{"formula": "AcBr2I", "sg": "Cmcm", "xc": "r2SCAN meta-GGA", "remark": "without LO-TO splitting", "highest phonon wavenumber at q = 0 (without LO–TO splitting) [1/cm]": 145}
{"formula": "FeCo2Sb", "sg": "I4/mmm, No. 139", "xc": "SevenNet-l3i5 (machine-learned potential)", "G_VRH [GPa]": 31.77, "VRH-averaged elastic modulus E [GPa]": 89.43, "c11 [GPa]": 185.4, "c12 [GPa]": 122.1, "c13 [GPa]": 162.3, "c33 [GPa]": 257.1}
{"formula": "ceria (CeO2)", "sg": "Fm-3m, No. 225", "case": "under biaxial strain of -1.6% in the (001) plane", "xc": "GGA-PBEsol", "energy relative to the unstrained structure [meV atom⁻¹]": 8.902, "average of the two in-plane principal stresses (tension taken as positive) [GPa]": -6.675}
{"formula": "TiCuAg", "sg": "P63/mmc, No. 194", "xc": "SCAN", "remark": "doubtful: it includes the strain energy of another functional's geometry", "E_f [eV/atom]": 0.0}
{"formula": "HgHfPd", "sg": "P4/nmm", "case": "on the lattice of MgHfPd", "xc": "r2SCAN meta-GGA", "calculated energy band gap [eV]": 0.0}
{"formula": "YHBr2", "sg": "P63/mmc", "xc": "GW (G0W0 from HSE06)", "calculated direct gap Eg,dir [eV]": 5.740}
{"formula": "Au2Ag8InSb", "sg": "C2/m", "case": "at 2.5 GPa", "xc": "r²SCAN+D3(BJ)", "V/N [Å3/atom]": 18}
{"formula": "TaPd6Zn", "sg": "P4/mmm, No. 123", "xc": "MACE-MPA-0 (machine-learned potential)", "V/N [Å3/atom]": 15}
{"formula": "PtNiGeSi", "sg": "Pmn21", "xc": "HSE06 hybrid DFT", "electronic density of states near the Fermi level (within about 0.2 eV) [states/eV per atom]": 0.230}
{"formula": "Cr2RhAu5", "sg": "I4/mmm", "xc": "rVV10", "remark": "doubtful: it includes the strain energy of another functional's geometry", "E_f [eV/atom]": 0.1}
{"formula": "CeSnO4", "sg": "P4/mmm, No. 123", "case": "under biaxial strain of -3% in the (001) plane", "xc": "r2SCAN meta-GGA", "V/N [Å3/atom]": 12}
{"formula": "BaSrBi2S5", "sg": "Cm, No. 8", "case": "applied [100]–[010] shear of +2.4%", "xc": "HSE06 hybrid DFT", "calculated direct gap Eg,dir [eV]": 2.063}